First-principles data

We ran HSE on Tl2Au2ThTe4 [#12] and found that its computed minimum vertical gap between the valence and conduction bands is 0.93 eV, its computed electronic band gap E_g with SOC included is 0.84 eV and its computed minimum vertical band gap in the presence of SOC is 0.84 eV.
We ran r²SCAN+rVV10 on BaSrCu2Sb2 [#164] and found that its number of electrons in occupied 5p states per Sb atom is 4.7 and its occupied Sb 5p band center relative to the Fermi level is -2.82 eV.
We ran r²SCAN on YCo3Cu2 [P6/mmm] and found that its imaginary dielectric function ε_2 (interband only) at 3 eV is 13 and its imaginary dielectric function ε_2 (interband only) at 5 eV is 6.7.
When La2IrPd3As4 [#115] is calculated with r²SCAN, the N(E_F) is 0.34 per eV per atom.